| formula | space group | case | functional | remark | result |
|---|---|---|---|---|---|
| ordered Ge0.25Si0.75O2 | No. 5 | -2.4% uniaxial strain along [100] | PBEsol | - | d_max from O to its first coordination shell 1.762 Å |
| Si3Sb4 | No. 176 | - | rVV10 | - | theoretical band gap E_g 0.00 eV |
| NiSBr | No. 59 | - | vdW-DF-cx | - | mean atomic volume 19.0 Å3/atom |
| ordered W0.75Mo0.25Si2 | No. 10 | +3% biaxial strain in the (010) plane, other dimensions held | r²SCAN | - | density of states N(E) averaged over approximately E_F ± 0.4 eV 0.119 states/eV per atom; energy relative to the unstrained structure 42.51 meV per atom; mean in-plane stress σ_∥ (positive = tensile) 15.65 GPa |
| HfTaS3Se | P3m1 | - | PBE+D3(BJ) | - | mean atomic volume 20.6 Å3/atom |
| In2TeSe | Cm | - | PBE+D3(BJ) | - | length of lattice vector a 12.10 Å; cell length b 4.297 Å; c 18.33 Å; density 6.396 g cm⁻³; average distance from each atom to its closest neighbor 2.765 Å; interaxial angle β in the conventional cell 108.1 degrees |
| Pb3HgMgTe5 | No. 160 | at 4 GPa | rSCAN | - | theoretical band gap E_g 0.00 eV |
| WMo2Si6 | C222 | -1% biaxial strain in the (010) plane | PET-OMat-S (machine-learned potential) | - | energy relative to the unstrained structure 4.011 meV per atom; mean in-plane stress σ_∥ (positive = tensile) -4.756 GPa |
| Hf2Zr5N7 | C2/m | - | LAK | - | density of states N(E) averaged over approximately E_F ± 0.4 eV 0.302 states/eV per atom |
| NiCoO2 | R-3m | +2.25% biaxial strain in the (0001) plane, other dimensions held | PBEsol | - | theoretical band gap E_g 0.00 eV |
| MnFeNiO4 | Imma | +1.6% uniaxial strain along [100] | vdW-DF2 | - | net spin moment 0.14 μB per atom |
| ordered Zr0.5Ti0.5Si | No. 26 | - | PBE | - | mean atomic volume 16.4 Å3/atom |
| Sc5Al2P7 | C2/m | +2% biaxial strain in the (010) plane, other dimensions held | PET-OMAD-S (machine-learned potential) | - | energy relative to the unstrained structure 10.73 meV per atom; mean in-plane stress σ_∥ (positive = tensile) 4.603 GPa |
| InScSe3 | No. 194 | - | PBEsol | without LO-TO splitting | maximum zone-center phonon frequency (no LO-TO splitting) 311 cm⁻¹ |
| Eu3FeO | No. 221 | -3% biaxial strain in the (110) plane, other dimensions held | PBE | - | largest single-site spin moment (m_max) 6.526 μ_B; energy relative to the unstrained structure 10.13 meV per atom; mean in-plane stress σ_∥ (positive = tensile) -3.971 GPa |
| CaFeF4 | No. 140 | - | MACE-MPA-0 (machine-learned potential) | - | mean atomic volume 13.3 Å3/atom |
| Ga2PAs | P3m1 | - | r²SCAN | - | θ_D from elastic constants 394.6 K |
| NbWMo2 | No. 6 | - | PBE | - | shortest center-to-vertex distance in the Nb coordination polyhedron 2.753 Å; d_max from Nb to its first coordination shell 2.808 Å |
| ScTaO4 | P-4m2 | at 10 GPa | LDA | doubtful | average distance from each atom to its closest neighbor 1.986 Å; shortest center-to-vertex distance in the Ta coordination polyhedron 1.956 Å; d_max from Ta to its first coordination shell 1.956 Å |
| MgNbC2 | No. 123 | - | MACE-MPA-0 (machine-learned potential) | - | C44 74.70 GPa; Hill-averaged Poisson ratio 0.288; longitudinal acoustic velocity (polycrystalline average) 8.186 km/s; transverse sound velocity v_t of the polycrystalline aggregate 4.464 km/s; θ_D from elastic constants 659.0 K |
| Ca2TiRuO6 | No. 123 | - | MACE-MPA-0 (machine-learned potential) | - | formation energy -2.53 eV per atom |
| ordered Ga0.5Al0.5As0.5Sb0.5 | No. 156 | -1.6% biaxial strain in the (0001) plane | PET-OMat-S (machine-learned potential) | - | energy relative to the unstrained structure 5.662 meV per atom; mean in-plane stress σ_∥ (positive = tensile) -2.155 GPa |
| Hf2ZrNbN4 | No. 10 | - | PBE | - | shortest center-to-vertex distance in the Hf coordination polyhedron 2.226 Å; d_max from Hf to its first coordination shell 2.233 Å |
| ordered In0.75Ga0.25Se0.625S0.375 | No. 156 | +3% uniaxial strain along [1-100] | PBE+D3(BJ) | - | theoretical band gap E_g 0.24 eV |